| compound | space group | case | method | remark | result |
|---|---|---|---|---|---|
| PbCoS₂ | P4/nmm, No. 129 | AFM, alternating (110) planes | GAM | doubtful: it includes the strain energy of another functional's geometry | energy relative to the ferromagnetically initialized state -51.53 meV per Co atom |
| Ta₅Mn | Cmmm, No. 65 | (001) in-plane biaxial strain of -3% | SevenNet-l3i5 (machine-learned potential) | - | strain-induced change in total energy 15.35 meV atom⁻¹; avg. in-plane stress (+ = tension) -4.523 GPa |
| Ir₂Rh₄Al₃Cd₃ | Pmmm, No. 47 | - | PBEsol | - | ΔE_f -0.54 eV/atom |
| Al₄As₃Sb | R3m, No. 160 | uniaxial [0001] strain of +2% | r2SCAN | - | directionally averaged hole effective mass (harmonic mean) 0.272 m_e; strain-induced change in total energy 3.869 meV atom⁻¹; σ (uniaxial, tension positive) 2.539 GPa |
| MgIn₂Se₂Te₂ | C2, No. 5 | - | LDA | doubtful: it includes the strain energy of another functional's geometry | ΔE_f -0.55 eV/atom |
| NO | P21/c | - | rev-vdW-DF2 | - | average distance from the O site to its 2 nearest neighbors 1.374 angstrom |
| RbTlZn₂P₂ | P3̄m1, No. 164 | - | WC | - | theoretical energy band gap 0.44 eV |
| orthorhombic ZnSiN₂ | - | - | HSE06 | - | distance from Si to its farthest first-shell neighbor 1.749 angstrom |
| BiSeI | P21/m | +1% biaxial strain in the (100) plane, other dimensions held | LDA | - | directionally averaged hole effective mass (harmonic mean) 2.967 m_e |
| Cu2ZnCdGa2S6 | P1 | +2.4% biaxial strain in the (001) plane | evGW0@PBEsol | - | theoretical direct band gap 1.130 eV |
| MnGa₂S₂Se₂ | P1, No. 1 | - | r²SCAN+rVV10 | - | electron effective mass 0.70 m_e |
| PbCd₂SSe₂ | Imm2, No. 44 | - | TPSS | - | ΔE_f -0.50 eV/atom |